First-principles data

Calculations on a Na-for-In substitution in indium phosphide (InP) (charge -1, spin 1/2, about C3v symmetry, nucleus: P with 3 In at 2.50 to 2.51 Å and 1 Na at 2.66 Å, 4.55 Å from the atom with the most spin, mean of 3 alike) with DD-PBE0 on HSE06 geometries (remark: the isotropic part lacks core polarization) yield an isotropic component of the phosphorus-31 hyperfine tensor of 10.3 MHz and an anisotropic part of the ³¹P hyperfine tensor, (A∥ − a<sub>iso</sub>)/2 of 8.26 MHz. With r2SCAN on HSE06 geometries, we obtain for an interstitial Li atom next to a B-for-Si substitution in alpha-quartz silica (charge -1, spin 1/2, about C1 symmetry, nucleus: O with 2 Si at 1.60 to 1.66 Å, 1.66 Å from the atom with the most spin) (remark: this charge is never the stable one) a ¹⁷O quadrupole coupling constant of -5.25 MHz and a Voronoi atomic spin population ρ of 0.015 electrons. Calculations on vanadium (V, which isn't a vacancy) on B's site in cubic BAs (F-43m) (net spin 2 μB at charge 0 and 3 μB at charge -1, in a metastable form at charge -1) with HISS yield a configuration coordinate displacement ΔQ for the 0/-1 transition of 2.90 amu^½ Å and a largest atomic displacement between the 0 and -1 charge states of 0.23 Å. Calculations on MoF<sub>5</sub> adsorbed on Si-terminated Mo<sub>3</sub>Si(110) precovered with 5.2 I per nm² (1.35 nm² cell) with r2SCAN+rVV10//rev-vdW-DF2 (remark: the same calculation in rev-vdW-DF2 missed its lab check on clean surfaces) yield an energy of adsorption (negative = exothermic) of -2.53 eV. With r2SCAN on r2SCAN+rVV10 geometries, we obtain for reacted HCl (split into Cl (on Ge) and H2O (with OH from the slab, with no bond to the surface)) on Ge(100)-(2×1) with every dimer capped by one OH and one H, the OH groups aligned on one side of the row (coverage 0.78 per nm²) (remark: other products may be lower) a vacuum level with the adsorbate relative to that of the adsorbate-free surface of 0.11 eV. With rev-vdW-DF2, we obtain for the band of the antisymmetric C-H stretch of CH3 bonded to In (4 modes per cell) at the reacting site after the step InMe3 → InMe2* + Me* on bare Ru(0001) (1.0 nm² cell) (remark: not checked against measurements; the product may have lower forms) an I<sub>IR</sub> per cell (E ⊥ surface) of 8.0 km/mol. With r2SCAN molecular dynamics, we obtain for the recoil ejection of Si(OH) from the surface of 4H-SiC(0001), with one OH on each top Si atom (kick along the outward normal to the group Si(OH) as a whole, which has 3 Si-C bonds to the surface and whose Si lies 2.06 Å below the highest atom, 0.98 nm² cell at 0 K) (remark: not checked against measurements) an estimated final outward KE of escaped Si(OH) following a recoil of 13.73 eV of 0.49 eV and an estimated final outward KE of escaped Si(OH) following a recoil of 14.49 eV of 1.46 eV. With DD-PBE0 on HSE06 geometries, we obtain for Ti on Al's site next to Zr on Al's site in wurtzite AlN (P63mc) (charge 0, spin 1, about Cs symmetry, nucleus: Zr with 5 N at 2.03 to 2.70 Å, part of the defect, 2.81 Å from the atom with the most spin) (remark: the ground state is unsure) a Voronoi atomic spin population ρ of 0.397 electrons. With rev-vdW-DF2 on r2SCAN+rVV10 geometries, we obtain for lone antimony adatom on suspended monolayer 1H-MoTe<sub>2</sub> with a molybdenum monovacancy (remark: not checked against measurements; leaving the opening costs more) a barrier to cross the sheet from its most stable binding site of 2.09 eV. With HSE06 on r2SCAN geometries, we obtain for an In atom (bonded to 5 O; 2.26 Å from the defect) at an O vacancy (charge +2; the missing O was bonded to 2 In and 2 Zn; nearest metals Zn at 1.8 Å, In at 2.3 Å, In at 2.3 Å, Zn at 2.8 Å and Ga at 3.3 Å) in amorphous indium gallium zinc oxide with an atomic ratio of In:Ga:Zn = 1:1:2 (remark: such values missed their lab check, which had only other elements; a learned potential made the glass) a ¹¹⁵In quadrupolar coupling constant C_Q of 260 MHz. Calculations on 2H-WSe2 (P63/mmc) with S on 1% of the Se sites (3.2×10²⁰ cm⁻³) (bulk layered crystal, periodic array of neutral dopants, at the undoped r2SCAN+rVV10 lattice, no spin-orbit coupling) with r2SCAN on r2SCAN+rVV10 geometries (remark: not checked against measurements) yield a number of itinerant carriers in the host bands per dopant of 0.00. With r2SCAN + T-matrix and Boltzmann transport, we obtain for Cl on Si's site in diamond cubic Si (Fd-3m) (charge +2, 1 unpaired electron, no free-carrier scattering) (remark: this method missed its lab check on dopants that give free carriers; leaves out scattering by the defect's spin or reorientation; rough, as an atom is too loosely held to be harmonic; its structure depends on the supercell's size) a defect concentration for a 10% reduction in lattice thermal conductivity at room temperature of 1.4e+18 cm⁻³ and a defect concentration for a 50% reduction in lattice thermal conductivity at room temperature of 2.6e+19 cm⁻³. With PBEsol at r2SCAN's lattice, we obtain for a Si-for-Al substitution next to a N-for-O substitution in theta-alumina (C2/m) (charge +1, at a 3-fold site of O, C1 symmetry) a mean separation of the defect's silicon atom from 3 neighbouring oxygen atoms of 1.663 Å and a bond length r(N–Si) in the defect centre of 1.715 Å. Calculations on an O vacancy next to an Y-for-Hf substitution in m-hafnium oxide (on the O site with 3 Hf neighbours at a mean 2.08 Å, net spin 1 μB at charge 0 and 0 μB at charge -1) with DD-r2SCAN + one-dimensional multiphonon theory with HSE06 coupling (remark: other routes probably dominate; depends on where the coupling is taken; such values missed their lab check badly, and real capture can be far faster) yield an electron-capture cross section of the 0 charge state at room temperature, direct multiphonon process of 2.1e-17 cm². Calculations on a Ga atom (bonded to 3 N at 1.93 to 1.94 Å; 1.9 Å from the defect's centre; 3.4 Å into the GaN from the interface at the Ga face (0001) of GaN) at an N vacancy (charge +1; 3.9 Å into the GaN from the interface at the Ga face (0001) of GaN) in a stack of SiO<sub>2</sub>/GaN (polar faces) with HSE06 ΔSCF (remark: atoms' shifts narrowly missed their lab check; one small model of the interface) yield a ΔE<sub>B</sub>(Ga 2p) with respect to the mean E<sub>B</sub> inside the GaN without the defect of 0.49 eV. With ωB97M-V/SMD//B3LYP-D4, we obtain for the formation of Sn(OH)<sub>3</sub>(NH<sub>2</sub>) and SnF<sub>3</sub>(OH) from H<sub>2</sub>O and Sn(OH)<sub>3</sub>(NHSnF<sub>3</sub>) in aqueous solution (undissociated molecules at 1 mol/L in pure water, no explicit solvent) (remark: checked against only a few measurements) a reaction Gibbs energy Δ<sub>r</sub>G at 25 °C of -7.0 kJ/mol and an electronic reaction energy ΔE of 14.8 kJ/mol. Calculations on an interstitial H atom next to a W-for-Hf substitution in HZO (HfZrO<sub>4</sub>) (Pc) (polar orthorhombic phase, Hf and Zr in alternate (001) planes, charge -1, spin 1, about C1 symmetry, nucleus: O with 1 W at 2.10 Å, 1 Hf at 2.14 Å and 1 Zr at 2.14 Å, 2.1 Å from the atom with the most spin) with r2SCAN on HSE06 geometries (remark: in a test radical the isotropic part was over 25% off the all-electron value) yield a ¹⁷O Fermi contact term of -4.18 MHz and an anisotropic ¹⁷O hyperfine coupling constant b (A∥ = a + 2b) of -2.82 MHz. Calculations on an O atom (bonded to 2 In and 2 Zn; 3.90 Å from the defect) at interstitial H (charge +1; as a hydroxyl; nearest metals Zn at 2.5 Å, In at 2.6 Å, In at 2.6 Å, In at 3.0 Å and Zn at 3.2 Å) in amorphous In-Zn oxide (In:Zn = 5:1) with HSE06 on r2SCAN geometries (remark: such values missed their lab check; a learned potential made the glass) yield a ¹⁷O quadrupolar coupling constant C_Q of 2.43 MHz. With r2SCAN+rVV10, we obtain for a free-standing (111) film of 6 cation layers cut from polar orthorhombic (Pca21) ZrO2 (polar axis c, with 1 × (OH⁻ added on the positive face and H⁺ added on the negative face), doped with 1 Sr for Zr and 1 O vacancy per 46 Å² cell, dopants in the outermost cation layer at the polarization's negative face) (remark: not checked against measurements; includes a lasting rearrangement of the host) a layer-resolved mean bond-vector change on doping, cation layer 1 from the positive polar surface of 0.00 Å, a layer-resolved mean bond-vector change on doping, cation layer 2 from the positive polar surface of 0.01 Å, a layer-resolved mean bond-vector change on doping, cation layer 3 from the positive polar surface of 0.01 Å, a layer-resolved mean bond-vector change on doping, cation layer 4 from the positive polar surface of 0.02 Å, a layer-resolved mean bond-vector change on doping, cation layer 5 from the positive polar surface of 0.12 Å and a layer-resolved mean bond-vector change on doping, cation layer 6 from the positive polar surface of 0.68 Å. With HSE06, we obtain for a N-for-O substitution next to a N-for-O substitution in hexagonal lanthanum oxide (P-3m1) (charge +2, spin 1, on the O site with 6 La at a mean 2.73 Å and the O site with 4 La at a mean 2.39 Å, about Cs symmetry, nucleus: La with 5 O at 2.28 to 2.66 Å and 2 N at 2.47 to 3.04 Å, 3.04 Å from the atom with the most spin, mean of 2 alike) (remark: the isotropic part lacks core polarization) an A<sub>iso</sub>(¹³⁹La) of 34.4 MHz and an anisotropic ¹³⁹La hyperfine coupling constant b (A∥ = a + 2b) of 7.86 MHz. With HSE06, we obtain for an interstitial H atom next to a B-for-Si substitution in hafnium silicate (HfSiO<sub>4</sub>) (I4<sub>1</sub>/amd) (charge -1, spin 1/2, about C1 symmetry, nucleus: B with 3 O at 1.44 to 1.48 Å, part of the defect and with the most spin) (remark: this charge is never the stable one) an e²qQ/h for ¹¹B of -0.54 MHz, a quadrupole asymmetry parameter of 0.23, a Voronoi atomic spin population ρ of 0.435 electrons, a s-projected spin magnetization within the atom's PAW sphere of 0.050 electrons and a l = 1 component of the spin population in the atom's PAW sphere of 0.194 electrons. Calculations on an O vacancy near the interface of amorphous Al2O3 on ZnO(11-20) (5.6 Å into the ZnO from interface 2, at a site bonded to 4 Zn, Fermi level at the VBM of ZnO, against O2 molecules) with HSE06 (remark: one site in one model; not checked against measurements) yield a ΔE<sub>f</sub>, charge state +2 of 0.64 eV, a ΔE<sub>f</sub>, charge state +1 of 2.56 eV and a ΔE<sub>f</sub>, charge state 0 of 3.94 eV. Calculations on O-site N near the a-Al<sub>2</sub>O<sub>3</sub>/a-In<sub>3</sub>GaZn<sub>2</sub>O<sub>8</sub> interface (6.9 Å into the amorphous In3GaZn2O8 from interface 1, at a site bonded to 1 Ga + 1 In + 2 Zn) with HSE06 (remark: one site in one model; a metastable level; this method missed its lab check; includes rebonding) yield a vertical trap level E<sub>T</sub> − E<sub>V</sub>(a-In<sub>3</sub>GaZn<sub>2</sub>O<sub>8</sub>) for charge 0 → -1 of 2.27 eV, a Franck-Condon shift in the final state of the 0 → -1 charge transition of 1.25 eV, a vertical trap level E<sub>T</sub> − E<sub>V</sub>(a-In<sub>3</sub>GaZn<sub>2</sub>O<sub>8</sub>) for charge -1 → 0 of 0.04 eV, a Franck-Condon shift in the final state of the -1 → 0 charge transition of 0.98 eV and a configuration coordinate displacement ΔQ for the 0/-1 transition of 5.1 amu^½ Å. Calculations on a hydroxyl's O at interstitial H (charge -1; with two electrons trapped on metals) in amorphous indium gallium zinc oxide with an atomic ratio of In:Ga:Zn = 3:2:1 with HSE06 on r2SCAN geometries (remark: such values missed their lab check; a learned potential made the glass; most sites may ionize in a larger cell; some sites aren't minima in HSE06; some sites include a lasting rearrangement of the glass; most sites are probably less stable than at charge +1) yield a mean magnitude of the ¹⁷O quadrupolar coupling constant C_Q over 32 sites of 5.54 MHz, a smallest absolute ¹⁷O quadrupole coupling constant C_Q among 32 sites of 3.30 MHz, a largest absolute ¹⁷O NQCC (C_Q) of 32 oxygen sites of 7.15 MHz, a standard deviation (1σ) of the magnitude of the ¹⁷O quadrupolar coupling constant C_Q over 32 sites of 0.99 MHz, a 9-site mean of the magnitude of C_Q = eQV_zz/h for O-17 bound to 2 In and 1 Ga of 5.34 MHz and a 3-site mean of the magnitude of C_Q = eQV_zz/h for O-17 bound to 2 In and 1 Zn of 5.65 MHz.